Calculated properties

## ordered In0.5Al0.25Ga0.25S0.5Se0.5 [Pm]
PBE+D3(BJ) results
density: 4.510 g/cc
mean nearest-neighbour distance: 2.476 Å
length of lattice vector a: 6.599 Å
unit-cell edge length b: 3.806 Å
unit-cell edge length c: 16.08 Å
angle between the a and c axes of the conventional cell: 90.00 degrees

## CuAg3Cl4 [P-43m]
DFT (PBE) results
density: 4.302 g/cc
mean nearest-neighbour distance: 2.452 Å
length of lattice vector a: 5.889 Å
mean bond length at the Cu site for 4-fold coordination: 2.350 Å
mean bond length at the Ag site for 4-fold coordination: 2.623 Å

## S [P3221]
PBE+D3(BJ) results
density: 2.234 g/cc
mean nearest-neighbour distance: 2.085 Å
mean bond length at the S site for 2-fold coordination: 2.085 Å
lab value: S (octahedral (orthorhombic), Fddd): density 2.07 g/cm³ (273 K)

## SnPb2GeSe2S2 [Pm]
DFT (PBEsol) results
density: 6.722 g/cc
mean nearest-neighbour distance: 2.678 Å
length of lattice vector a: 4.133 Å
unit-cell edge length b: 8.244 Å
unit-cell edge length c: 6.002 Å
angle between the a and c axes of the conventional cell: 90.08 degrees

## Pt10TlInAsP [Pmm2]
DFT (PBEsol) results
density: 17.60 g/cc
mean nearest-neighbour distance: 2.548 Å
length of lattice vector a: 3.981 Å
unit-cell edge length b: 7.063 Å
unit-cell edge length c: 7.971 Å
mean bond length at the Tl site for 12-fold coordination: 2.873 Å

## ordered Rb0.5K0.5AlF4 [Cmmm]
DFT (PBEsol) results
density: 3.377 g/cc
mean nearest-neighbour distance: 1.986 Å
length of lattice vector a: 7.213 Å
unit-cell edge length b: 7.214 Å
unit-cell edge length c: 6.247 Å
mean bond length at the K site for 8-fold coordination: 2.881 Å

## ordered BaSi0.5Ge0.5O3 [P21]
DFT (PBEsol) results
density: 4.796 g/cc
mean nearest-neighbour distance: 1.861 Å
length of lattice vector a: 4.573 Å
unit-cell edge length b: 12.65 Å
unit-cell edge length c: 5.643 Å
angle between the a and c axes of the conventional cell: 90.17 degrees

## PbFe2S3 [Cmcm]
DFT (PBEsol) results
density: 6.564 g/cc
mean nearest-neighbour distance: 2.309 Å
length of lattice vector a: 7.452 Å
unit-cell edge length b: 11.02 Å
unit-cell edge length c: 5.114 Å
mean bond length at the Pb site for 18-fold coordination: 3.435 Å

## NiRu [P4/mmm]
DFT (PBEsol) results
density: 11.14 g/cc
mean nearest-neighbour distance: 2.563 Å
mean bond length at the Ni site for 12-fold coordination: 2.563 Å
mean bond length at the Ru site for 12-fold coordination: 2.563 Å

## SbI3F8 [P-1]
PBE+D3(BJ) results
remark: doubtful
density: 4.073 g/cc
length of lattice vector a: 5.889 Å
unit-cell edge length b: 6.363 Å
unit-cell edge length c: 7.263 Å

## ordered ZnZr0.5Ti0.5O3 [C2/m]
DFT (PBE) results
density: 4.742 g/cc
mean nearest-neighbour distance: 1.957 Å
length of lattice vector a: 12.69 Å
unit-cell edge length b: 3.167 Å
unit-cell edge length c: 6.720 Å
angle between the a and c axes of the conventional cell: 108.4 degrees

## ordered Zn0.75Cd0.25S0.5Se0.5 [Pm]
DFT (PBE) results
density: 4.724 g/cc
mean nearest-neighbour distance: 2.433 Å
length of lattice vector a: 6.997 Å
unit-cell edge length b: 4.022 Å
unit-cell edge length c: 7.029 Å
angle between the a and c axes of the conventional cell: 109.5 degrees

## NbMoV8Si6 [I-42m]
r2SCAN meta-GGA results
density: 5.912 g/cc
mean nearest-neighbour distance: 2.448 Å
length of lattice vector a: 9.444 Å
unit-cell edge length c: 4.818 Å
mean bond length at the Nb site for 6-fold coordination: 2.546 Å
mean bond length at the Mo site for 6-fold coordination: 2.532 Å

## Cd6Te5Se [Cm]
DFT (PBEsol) results
density: 5.802 g/cc
mean nearest-neighbour distance: 2.753 Å
length of lattice vector a: 16.82 Å
unit-cell edge length b: 4.544 Å
unit-cell edge length c: 10.82 Å
angle between the a and c axes of the conventional cell: 105.6 degrees

## Ca2SnHfO6 [P4mm]
DFT (PBEsol) results
density: 5.824 g/cc
mean nearest-neighbour distance: 2.096 Å
length of lattice vector a: 5.697 Å
unit-cell edge length c: 4.158 Å
mean bond length at the Ca site for 8-fold coordination: 2.674 Å

## Li2MgAg3 [P-3m1]
DFT (PBE) results
density: 5.904 g/cc
mean nearest-neighbour distance: 2.769 Å
length of lattice vector a: 4.578 Å
unit-cell edge length c: 5.606 Å
mean bond length at the Mg site for 8-fold coordination: 2.828 Å
mean bond length at the Li site for 8-fold coordination: 2.793 Å

## Li3AgH4F8 [R-3m]
DFT (PBEsol) results
density: 2.989 g/cc
mean nearest-neighbour distance: 1.392 Å
length of lattice vector a: 6.434 Å
unit-cell edge length c: 13.23 Å
mean bond length at the Ag site for 6-fold coordination: 2.366 Å
mean bond length at the Li site for 6-fold coordination: 2.086 Å

## BiPTa2O4Se4 [Cm]
DFT (PBEsol) results
density: 6.673 g/cc
mean nearest-neighbour distance: 2.117 Å
length of lattice vector a: 11.45 Å
unit-cell edge length b: 6.841 Å
unit-cell edge length c: 7.176 Å
angle between the a and c axes of the conventional cell: 119.7 degrees

## YInSc5N7 [Cm]
DFT (PBEsol) results
density: 5.300 g/cc
mean nearest-neighbour distance: 2.226 Å
length of lattice vector a: 10.66 Å
unit-cell edge length b: 3.222 Å
unit-cell edge length c: 9.655 Å
angle between the a and c axes of the conventional cell: 95.99 degrees

## HfVO4 [F222]
DFT (PBEsol) results
density: 6.657 g/cc
mean nearest-neighbour distance: 1.947 Å
mean bond length at the Hf site for 6-fold coordination: 2.051 Å

## Ta3Pb3SeS5 [P31m]
DFT-LDA results
density: 9.150 g/cc
mean nearest-neighbour distance: 2.563 Å
length of lattice vector a: 5.744 Å
unit-cell edge length c: 8.915 Å
mean bond length at the Se site for 3-fold coordination: 2.566 Å
mean bond length at the S site for 3-fold coordination: 2.449 Å

## ordered PdTe1.25Se0.75 [R3]
r2SCAN meta-GGA results
density: 7.756 g/cc
mean nearest-neighbour distance: 2.664 Å
length of lattice vector a: 9.233 Å
unit-cell edge length c: 11.31 Å
mean bond length at the Te site for 4-fold coordination: 2.725 Å
mean bond length at the Se site for 4-fold coordination: 2.683 Å

## Sc3AlGa2N6 [C2/m]
DFT (PBEsol) results
density: 5.186 g/cc
mean nearest-neighbour distance: 2.113 Å
length of lattice vector a: 9.803 Å
unit-cell edge length b: 4.328 Å
unit-cell edge length c: 6.165 Å
angle between the a and c axes of the conventional cell: 109.4 degrees

## ordered Si0.125Ge0.875 [R3]
DFT (PBEsol) results
density: 5.417 g/cc
mean nearest-neighbour distance: 2.437 Å
length of lattice vector a: 9.750 Å
unit-cell edge length c: 5.993 Å
mean bond length at the Si site for 4-fold coordination: 2.431 Å
mean bond length at the Ge site for 4-fold coordination: 2.477 Å

## Ge6SiC3 [Cm]
DFT-LDA results
density: 5.541 g/cc
mean nearest-neighbour distance: 2.047 Å
length of lattice vector a: 17.98 Å
unit-cell edge length b: 3.458 Å
unit-cell edge length c: 5.012 Å
angle between the a and c axes of the conventional cell: 106.0 degrees

## ordered Ga0.5Al0.5Sb0.875As0.125 [R3m]
DFT (PBEsol) results
density: 4.849 g/cc
mean nearest-neighbour distance: 2.598 Å
length of lattice vector a: 8.600 Å
unit-cell edge length c: 21.07 Å
mean bond length at the Sb site for 4-fold coordination: 2.650 Å
mean bond length at the As site for 4-fold coordination: 2.527 Å

## ordered In2S2Te0.5Se0.5 [P1]
DFT (PBE) results
density: 5.247 g/cc
mean nearest-neighbour distance: 2.623 Å
length of lattice vector a: 6.792 Å
unit-cell edge length b: 6.890 Å
unit-cell edge length c: 7.244 Å
mean bond length at the Se site for 4-fold coordination: 2.789 Å

## Li4AgCl3Br2 [Immm]
DFT (PBEsol) results
density: 3.569 g/cc
mean nearest-neighbour distance: 2.595 Å
length of lattice vector a: 3.747 Å
unit-cell edge length b: 5.321 Å
unit-cell edge length c: 18.75 Å
mean bond length at the Li site for 6-fold coordination: 2.645 Å

## ordered Sn0.5Si1.5GeN4 [Pm]
DFT (PBEsol) results
density: 4.577 g/cc
mean nearest-neighbour distance: 1.776 Å
length of lattice vector a: 7.853 Å
unit-cell edge length b: 3.044 Å
unit-cell edge length c: 8.007 Å
angle between the a and c axes of the conventional cell: 119.3 degrees

## rock-salt ScSb [Fm-3m]
DFT (PBE) results
density: 5.418 g/cc
mean nearest-neighbour distance: 2.945 Å
mean bond length at the Sc site for 6-fold coordination: 2.945 Å

## Hf3SnS5Se2Te [Cm]
DFT (PBE) results
density: 5.929 g/cc
mean nearest-neighbour distance: 2.609 Å
length of lattice vector a: 13.07 Å
unit-cell edge length b: 7.525 Å
unit-cell edge length c: 7.651 Å
angle between the a and c axes of the conventional cell: 125.0 degrees

## CsH2AsO4 [P21/m]
r2SCAN meta-GGA results
density: 3.654 g/cc
mean nearest-neighbour distance: 1.493 Å
length of lattice vector a: 5.113 Å
unit-cell edge length b: 6.429 Å
unit-cell edge length c: 7.908 Å
angle between the a and c axes of the conventional cell: 106.8 degrees
lab value: CsH2AsO4 (I-42d): density 3.53 g/cm³ (single crystal)